Calculated properties

We ran r2SCAN meta-GGA on a random alloy of V1.5Nb0.5GaC (P63/mmc) and found that its ΔEf is -0.56 eV atom⁻¹.
We ran r2SCAN meta-GGA on a randomly mixed alloy of V₃Ge₀.₅Al₀.₅ (Pm3̄n) and found that its ΔEf is -0.28 eV atom⁻¹.
We ran r²SCAN+U+rVV10 on Tl₃Fe₂Cl₉ (P3̄m1) and found that its ΔEf is -1.14 eV atom⁻¹.
When a randomly mixed alloy of Ni₀.₂₅Mg₀.₇₅TiO₃ (R3̄) is calculated with r²SCAN+U, the ΔEf is -3.06 eV atom⁻¹.